{"compound": "monoclinic ZrO2", "space_group": "P21/c", "system": "Al on Zr's site next to Hf on Zr's site, charge 0, spin 1/2, about C1 symmetry, nucleus: Zr with 7 O at 2.03 to 2.33 Å, 2.33 Å from the atom with the most spin", "method": "hybrid DFT (HSE06)", "remark": "a lower, rearranged state exists; the isotropic part is numerically unsure by about 3 MHz; the isotropic part lacks core polarization", "zirconium-91 principal hyperfine coupling (smallest in magnitude) [MHz]": 8.23, "A(⁹¹Zr) principal value (middle in magnitude) [MHz]": 8.65, "largest-magnitude principal value of the ⁹¹Zr hyperfine tensor [MHz]": 10.3}
{"compound": "polar orthorhombic hafnium dioxide", "space_group": "Pca2_1", "system": "nearest-neighbor Zr_{Hf}–O_{i} pair, charge +1, spin 1/2, about C1 symmetry, nucleus: Zr with 8 O at 2.05 to 2.30 Å, part of the defect, 2.2 Å from the atom with the most spin", "method": "hybrid DFT (HSE06)", "remark": "this charge is never the stable one; the isotropic part is numerically unsure by about 3 MHz; the electron may be partly the host's own; the isotropic part lacks core polarization", "zirconium-91 principal hyperfine coupling (smallest in magnitude) [MHz]": 4.81, "A(⁹¹Zr) principal value (middle in magnitude) [MHz]": 5.00, "largest-magnitude principal value of the ⁹¹Zr hyperfine tensor [MHz]": 5.99}